Within HSE06+D3(BJ), Pt2TaS3Se3 (P3m1, #156) is found to have a C33 of 45.54 GPa, a C44 of 34.34 GPa and a ν (Hill average) of 0.228.

Within PBEsol, MoNaLiO4 (I-4, #82) is found to have a C33 of 35.96 GPa, a C44 of 10.29 GPa, a ν (Hill average) of 0.376, a v_L (polycrystal) of 3.810 km s⁻¹, a transverse sound velocity v_t of the polycrystalline aggregate of 1.697 km s⁻¹ and a Θ_D (elastic) of 225.7 K.